At the r2SCAN+SOC level, Hf5Te4 (space group I4/m) shows a theoretical band gap of 0.00 eV.

At the vdW-DF2 level, TiCo₇ (space group Fm3̄m) ((001) in-plane biaxial strain of -0.75%) shows a theoretical band gap of 0.00 eV.